Q: What does HSE06 on r2SCAN geometries give for an In atom (neighbours O at 2.06, 2.13, 2.16 and 2.19 Å; H at 1.87 Å; nearest metal Ga at 3.14 Å; 1.87 Å from the defect) at interstitial H (charge -1; as H on metal; nearest metals In at 1.9 Å, In at 2.0 Å, Ga at 2.7 Å, In at 3.2 Å and In at 3.2 Å) in indium gallium oxide (amorphous, 3 In per 1 Ga) (remark: such values missed their lab check, which had only other elements; a learned potential made the glass; usually not the lowest form at this charge; includes a lasting rearrangement of the glass; the sign means little, as η is near 1)?
A: The quadrupole coupling constant C_Q of ¹¹⁵In is 332 MHz and the asymmetry ηQ of the quadrupole coupling tensor is 0.98.

Q: What does LAK on r2SCAN geometries give for an In atom (bonded to 6 O; 3.39 Å from the defect) at an O vacancy holding one H (charge -1; as H on metal; the missing O was bonded to 4 Ga; nearest metals Ga at 1.4 Å, Ga at 1.8 Å, Ga at 2.3 Å, Ga at 2.5 Å and Ga at 3.3 Å) in indium gallium oxide (amorphous, 1 In per 5 Ga) (remark: such values missed their lab check, which had only other elements; a learned potential made the glass; it may ionize in a larger cell; metals trap two of the electrons, and in HSE06 such forms are almost never as stable as charge +1)?
A: The quadrupole coupling constant C_Q of ¹¹⁵In is -178 MHz.

Q: What does r²SCAN give for an In atom (bonded to 6 O; 3.64 Å from the defect) at an O vacancy holding one H (charge -1; as H on metal; the missing O was bonded to 3 In and 1 Zn; nearest metals In at 1.9 Å, Zn at 2.2 Å, In at 2.3 Å, In at 2.5 Å and Ga at 3.2 Å) in amorphous In-Ga-Zn oxide (In:Ga:Zn = 4:1:1) (remark: such values missed their lab check, which had only other elements; a learned potential made the glass; it may ionize in a larger cell; metals trap two of the electrons, and in HSE06 such forms are almost never as stable as charge +1)?
A: The quadrupole coupling constant C_Q of ¹¹⁵In is 293 MHz and the asymmetry ηQ of the quadrupole coupling tensor is 0.71.

Task: estimate the HSE06 on r2SCAN geometries result for an In atom (bonded to 6 O; 3.85 Å from the defect) at interstitial H (charge +1; as a hydroxyl; nearest metals Ga at 2.4 Å, In at 2.6 Å, In at 2.7 Å, Zn at 2.8 Å and In at 3.0 Å) in amorphous In-Ga-Zn-O (In:Ga:Zn = 3:1:1) (remark: such values missed their lab check, which had only other elements; a learned potential made the glass).
Answer: quadrupole coupling constant C_Q of ¹¹⁵In 281 MHz

Q: What does LAK on r2SCAN geometries give for an In atom (bonded to 5 O; to 4 O without the defect; 3.82 Å from the defect) at interstitial H (charge -1; as H on metal; nearest metals Ga at 1.7 Å, Ga at 1.9 Å, Ga at 2.8 Å, Ga at 2.9 Å and In at 3.3 Å) in amorphous In-Ga-Zn oxide (In:Ga:Zn = 3:2:1) (remark: such values missed their lab check, which had only other elements; a learned potential made the glass; usually not the lowest form at this charge)?
A: The quadrupole coupling constant C_Q of ¹¹⁵In is -263 MHz.

Task: estimate the HSE06 on r2SCAN geometries result for an In atom (bonded to 7 O; 3.93 Å from the defect) at interstitial H (charge -1; as H on metal; nearest metals In at 1.9 Å, In at 1.9 Å, In at 3.1 Å, In at 3.3 Å and Zn at 3.4 Å) in indium zinc oxide (amorphous, 5 In per 1 Zn) (remark: such values missed their lab check, which had only other elements; a learned potential made the glass; usually not the lowest form at this charge).
Answer: quadrupole coupling constant C_Q of ¹¹⁵In -299 MHz

Q: What does r2SCAN with semicore states give for an In atom (bonded to 6 O at 2.10 to 2.27 Å) in amorphous In-Ga oxide (In:Ga = 1:1) (defect-free, quenched sample 6) (remark: such values missed their lab check, which had only other elements; a learned potential made the glass)?
A: The quadrupole coupling constant C_Q of ¹¹⁵In is 167 MHz.

Task: estimate the LAK on r2SCAN geometries result for an In atom (with a share of the trapped electrons; neighbours O at 2.15, 2.18, 2.20, 2.27 and 2.31 Å; nearest metal Zn at 2.62 Å; 2.53 Å from the defect) at interstitial H (charge -1; as a hydroxyl; nearest metals Ga at 2.4 Å, In at 2.5 Å, Ga at 2.5 Å, Zn at 2.6 Å and Zn at 2.6 Å) in amorphous In-Ga-Zn-O (In:Ga:Zn = 5:1:6) (remark: such values missed their lab check, which had only other elements; a learned potential made the glass; it may ionize in a larger cell; metals trap two of the electrons, and in HSE06 such forms are almost never as stable as charge +1; includes a lasting rearrangement of the glass).
Answer: quadrupole coupling constant C_Q of ¹¹⁵In -173 MHz and asymmetry ηQ of the quadrupole coupling tensor 0.42

Task: estimate the LAK on r2SCAN geometries result for an In atom (bonded to 5 O; 3.25 Å from the defect) at an O vacancy (charge +2; the missing O was bonded to 3 In and 1 Zn; nearest metals In at 2.3 Å, In at 2.3 Å, In at 2.6 Å, Zn at 2.7 Å and In at 3.3 Å) in indium zinc oxide (amorphous, 2 In per 1 Zn) (remark: such values missed their lab check, which had only other elements; a learned potential made the glass; includes a lasting rearrangement of the glass).
Answer: quadrupole coupling constant C_Q of ¹¹⁵In 175 MHz

Q: What does HSE06 on r2SCAN geometries give for an In atom (bonded to 5 O; 3.03 Å from the defect) at an O vacancy with one H 2.5 Å away (charge -1; as H on metal; the missing O was bonded to 3 In and 1 Ga; the metals nearest to the vacant site are Ga at 1.6 Å, In at 2.1 Å, In at 2.2 Å, In at 2.4 Å and In at 3.6 Å) in amorphous In-Ga-Zn-O (In:Ga:Zn = 10:1:1) (remark: such values missed their lab check, which had only other elements; a learned potential made the glass; the structure isn't a minimum in HSE06; metals trap two of the electrons, and in HSE06 such forms are almost never as stable as charge +1)?
A: The quadrupole coupling constant C_Q of ¹¹⁵In is -216 MHz.

Q: What does HSE06 on r2SCAN geometries give for an In atom (bonded to 5 O; 3.50 Å from the defect) at interstitial H (charge -1; as a hydroxyl; nearest metals Ga at 2.5 Å, In at 2.7 Å, In at 2.8 Å, In at 3.0 Å and In at 3.1 Å) in indium gallium oxide (amorphous, 2 In per 1 Ga) (remark: such values missed their lab check, which had only other elements; a learned potential made the glass; it may ionize in a larger cell; metals trap two of the electrons, and in HSE06 such forms are almost never as stable as charge +1; includes a lasting rearrangement of the glass)?
A: The quadrupole coupling constant C_Q of ¹¹⁵In is -258 MHz.

Task: estimate the r2SCAN with semicore states result for an In atom (bonded to 6 O at 2.06 to 2.27 Å) in amorphous In-Ga-Zn-O (In:Ga:Zn = 2:1:2) (no defects, quench #5) (remark: such values missed their lab check, which had only other elements; a learned potential made the glass).
Answer: quadrupole coupling constant C_Q of ¹¹⁵In 216 MHz

Task: estimate the r²SCAN result for an In atom (bonded to 6 O; to 5 O without the defect; 3.45 Å from the defect) at an O vacancy with one H 3.8 Å away (charge -1; as H on metal; the missing O was bonded to 3 In; the metals nearest to the vacant site are In at 1.8 Å, In at 1.9 Å, In at 2.2 Å, In at 3.5 Å and In at 3.5 Å) in amorphous-phase In₂O₃ (remark: such values missed their lab check, which had only other elements; a learned potential made the glass; it may ionize in a larger cell; metals trap two of the electrons, and in HSE06 such forms are almost never as stable as charge +1).
Answer: quadrupole coupling constant C_Q of ¹¹⁵In -228 MHz and asymmetry ηQ of the quadrupole coupling tensor 0.71

Task: estimate the LAK on r2SCAN geometries result for an In atom (bonded to 6 O at 2.02 to 2.51 Å) in indium gallium oxide (amorphous, 1 In per 2 Ga) (no defects, quench #5) (remark: such values missed their lab check, which had only other elements; a learned potential made the glass).
Answer: quadrupole coupling constant C_Q of ¹¹⁵In -280 MHz

Task: estimate the LAK on r2SCAN geometries result for an In atom (bonded to 5 O; 3.61 Å from the defect) at an O vacancy with one H 2.5 Å away (charge -1; as H on metal; the missing O was bonded to 3 In and 1 Zn; the metals nearest to the vacant site are In at 1.6 Å, In at 1.8 Å, Zn at 2.7 Å, In at 2.7 Å and In at 3.3 Å) in amorphous In-Ga-Zn oxide (In:Ga:Zn = 5:1:3) (remark: such values missed their lab check, which had only other elements; a learned potential made the glass; metals trap two of the electrons, and in HSE06 such forms are almost never as stable as charge +1).
Answer: quadrupole coupling constant C_Q of ¹¹⁵In 401 MHz

Q: What does LAK on r2SCAN geometries give for an In atom (neighbours O at 2.11, 2.18, 2.18 and 2.20 Å; H at 1.79 Å; nearest metal Ga at 2.82 Å; 1.79 Å from the defect) at interstitial H (charge -1; as H on metal; nearest metals In at 1.8 Å, In at 2.1 Å, Ga at 2.7 Å, Ga at 2.8 Å and In at 3.2 Å) in amorphous In-Ga-Zn-O (In:Ga:Zn = 2:3:1) (remark: such values missed their lab check, which had only other elements; a learned potential made the glass; the structure isn't a minimum in HSE06; usually not the lowest form at this charge; includes a lasting rearrangement of the glass)?
A: The quadrupole coupling constant C_Q of ¹¹⁵In is 188 MHz and the asymmetry ηQ of the quadrupole coupling tensor is 0.07.

Task: estimate the HSE06 on r2SCAN geometries result for an In atom (neighbours O at 2.10, 2.11, 2.15, 2.27 and 2.41 Å; H at 1.90 Å; nearest metal In at 3.17 Å; 1.9 Å from the defect) at an O vacancy holding one H (charge -1; as H on metal; the missing O was bonded to 2 In and 2 Zn; nearest metals In at 2.2 Å, In at 2.3 Å, Zn at 2.4 Å, Ga at 2.9 Å and Zn at 3.0 Å) in amorphous In-Ga-Zn-O (In:Ga:Zn = 2:1:3) (remark: such values missed their lab check, which had only other elements; a learned potential made the glass; it may ionize in a larger cell; metals trap two of the electrons, and in HSE06 such forms are almost never as stable as charge +1; the sign means little, as η is near 1).
Answer: quadrupole coupling constant C_Q of ¹¹⁵In -155 MHz and asymmetry ηQ of the quadrupole coupling tensor 0.93

Q: What does HSE06 on r2SCAN geometries give for an In atom (bonded to 6 O; 2.74 Å from the defect) at interstitial H (charge +1; as a hydroxyl; nearest metals Zn at 2.2 Å, In at 2.5 Å, In at 2.7 Å, Zn at 2.8 Å and Zn at 2.9 Å) in amorphous In-Zn oxide (In:Zn = 1:2) (remark: such values missed their lab check, which had only other elements; a learned potential made the glass)?
A: The quadrupole coupling constant C_Q of ¹¹⁵In is -308 MHz.

Task: estimate the LAK on r2SCAN geometries result for an In atom (bonded to 5 O; 3.96 Å from the defect) at interstitial H (charge +1; as a hydroxyl; nearest metals Ga at 2.5 Å, Ga at 2.5 Å, Zn at 2.9 Å, In at 3.0 Å and In at 4.0 Å) in amorphous In-Ga-Zn-O (In:Ga:Zn = 1:2:1) (remark: such values missed their lab check, which had only other elements; a learned potential made the glass; includes a lasting rearrangement of the glass; the sign means little, as η is near 1).
Answer: quadrupole coupling constant C_Q of ¹¹⁵In -147 MHz

Q: What does r²SCAN give for an In atom (bonded to 6 O; 2.65 Å from the defect) at interstitial H (charge +1; as a hydroxyl; nearest metals Zn at 2.5 Å, In at 2.6 Å, In at 2.6 Å, In at 2.7 Å and In at 3.1 Å) in indium zinc oxide (amorphous, 1 In per 1 Zn) (remark: such values missed their lab check, which had only other elements; a learned potential made the glass; includes a lasting rearrangement of the glass)?
A: The quadrupole coupling constant C_Q of ¹¹⁵In is -161 MHz and the asymmetry ηQ of the quadrupole coupling tensor is 0.43.